First-principles data

1. monoclinic RuPS (P2$_1$): r2SCAN valence-band separation E$_{v1}$ − E$_{v2}$ 0.00 eV
2. monoclinic Sr$_3$WN$_4$ (C2/c): r2SCAN valence-band separation E$_{v1}$ − E$_{v2}$ 0.00 eV
3. monoclinic Sr$_6$AsP$_2$N (P2$_1$/c): r2SCAN+rVV10 valence-band separation E$_{v1}$ − E$_{v2}$ 0.00 eV
4. hexagonal CsCdCl$_3$ (P6$_3$/mmc): r2SCAN+rVV10 valence-band separation E$_{v1}$ − E$_{v2}$ 0.00 eV